Calculated properties

Q: What does DFT-LDA give for intermetallic MgPbSn in Fmmm, #69?
A: The electronic density of states near the Fermi level (within about 0.2 eV) is 0.454 states/eV per atom.

Q: What does DFT (PBEsol) give for intermetallic NiFe2 in Fm-3m, #225?
A: The electronic density of states near the Fermi level (within about 0.2 eV) is 1.149 states/eV per atom, the Fermi velocity averaged over the Fermi surface is 2.533 10⁵ m/s, the spin polarization around the Fermi energy is -71.43 %, the second-order elastic constant C11 is 179.5 GPa, the second-order elastic constant C12 is 142.5 GPa and the second-order elastic constant C44 is -12.85 GPa.